First-principles data

Task: estimate the r²SCAN result for a neutral Ga antisite on the Sb site (site 1 of 2) in Ga4PAsSb2 [P1, no. 1] (pure-element reservoirs, 32-atom supercell).
Answer: ΔEf 1.19 eV

Task: estimate the WC result for the Li3Ag(0001) surface [P63/mmc, no. 194] (d_slab = 4.6 Å).
Answer: vacuum work function 3.05 eV

Q: What does r²SCAN give for the WMo2(0001) surface [P-3m1, no. 164] (d_slab = 10.9 Å)?
A: The vacuum work function is 4.00 eV.

Task: estimate the GGA-PBE result for GaAl2PAs2 [Pm, no. 6].
Answer: calculated largest gap near EF 1.405 eV and calculated ε(lowest unoccupied) − ε(highest occupied) 1.405 eV

Task: estimate the PET-OMat-S (machine-learned potential) result for substitutional Cl on the Se site in WMoSeSTe2 [P3m1, no. 156] (on 1 of 4 sublattice sites) (remark: doubtful: it includes the strain energy of another functional's geometry).
Answer: substitution energy 0.47 eV

Task: estimate the DFT-LDA result for a 2D sheet of Hf3Se4STe (remark: doubtful).
Answer: conduction band minimum below the vacuum level 5.04 eV

Task: estimate the HSE06@PBE result for a 2D sheet of Hf2ZrS6 [C2/m, no. 12] (1 layer thick).
Answer: calculated VBM–CBM gap 2.09 eV

Q: What does WC give for the (100) surface of FeB-type TiSi [Pnma] (6.5 Å film) (remark: doubtful: it includes the strain energy of another functional's geometry)?
A: The specific surface energy is 2.65 J m-2.

Q: What does HSE06@PBE give for a sheet of HfPtS4 [P2/m] (3 layers)?
A: The calculated direct gap Eg,dir is 1.923 eV.

Task: estimate the DFT-LDA result for the AgTaO3(11-20) surface [R-3c, no. 167] (d_slab = 10.9 Å).
Answer: E_vac − E_VBM 5.98 eV

Q: What does DFT-LDA give for Ti substituting for V in VW [Cmmm] (6.25% Ti)?
A: The DOS near EF (about ±0.4 eV) is 0.898 states/eV per atom.

Q: What does DFT-LDA give for InMo [Pm-3m, no. 221]?
A: The DOS near EF (about ±0.4 eV) is 1.175 states/eV per atom, the shear modulus (VRH average) is 55.66 GPa and the E_VRH is 151.3 GPa.